Computed values

Compound, Symmetry, Method, Average volume per atom [Å^3/atom]
AgCu, "R3̄m, rhombohedral", optPBE-vdW, 15.3
NbMo₃Se₈, "P6̄m2, hexagonal", HSE06+D3(BJ), 19.2